First-principles data

In the lab, TiBaO3 (P4mm) shows a size of the birefringence of 0.064 (single crystal, at 600 nm) and a refractive index of 2.4 (perovskite). When tetragonal perovskite TiBaO₃ is calculated with an independent-particle absorption spectrum (r²SCAN+rVV10, shifted to HSE06's gap), the calculated energy of the absorption threshold above the fundamental gap is 0.39 eV, the optical anisotropy Δn (589 nm) is 0.063 and the refractive index at 589 nm is 2.33.

When GaInSe₂ (R3m) is calculated with an independent-particle absorption spectrum (r²SCAN+rVV10, shifted to HSE06's gap), the calculated energy of the absorption threshold above the fundamental gap is 0.16 eV, the optical anisotropy Δn (589 nm) is 0.054 and the refractive index at 589 nm is 2.99.

We ran an independent-particle absorption spectrum (r²SCAN, shifted to HSE06+D3's gap) on Zn4InPTe4 (R3m) and found that its calculated energy of the absorption threshold above the fundamental gap is 0.16 eV.

When HgNa₄P₂ (R3̄m) is calculated with an independent-particle absorption spectrum (r²SCAN, shifted to HSE06+D3's gap), the calculated energy of the absorption threshold above the fundamental gap is 0.61 eV.

Experimentally, BP (zincblende, F-43m) has a refractive index of 3.1 (300 K). When BP (P6₃/mmc) is calculated with an independent-particle absorption spectrum (r²SCAN, shifted to HSE06's gap), the calculated energy of the absorption threshold above the fundamental gap is 0.13 eV, the optical anisotropy Δn (589 nm) is 1.963 and the refractive index at 589 nm is 3.03.

We ran an independent-particle absorption spectrum (r²SCAN, shifted to HSE06's gap) on IrYSeS₂ (Pnma) (gap: HSE06, wavelength: 800, thickness: 500) and found that its calculated energy of the absorption threshold above the fundamental gap is 0.19 eV, its refractive index at 800 nm is 3.63 and its optical anisotropy Δn (800 nm) is 0.502.

When TiMn₅O₁₂ (Cmmm) (gap: HSE06, wavelength: 193, thickness: 500) is calculated with an independent-particle absorption spectrum (r²SCAN, shifted to HSE06's gap), the calculated energy of the absorption threshold above the fundamental gap is 0.24 eV, the refractive index at 193 nm is 2.37 and the optical anisotropy Δn (193 nm) is 0.488.

In experiments on GaSe (phase not stated), the size of the birefringence is 0.35 (at 1000 nm, approximate value) and the refractive index is 3 (at 514 nm). We ran an independent-particle absorption spectrum (r²SCAN, shifted to HSE06's gap) on GaSe (P3̄m1) and found that its calculated energy of the absorption threshold above the fundamental gap is 0.27 eV, its optical anisotropy Δn (589 nm) is 0.068 and its refractive index at 589 nm is 2.97.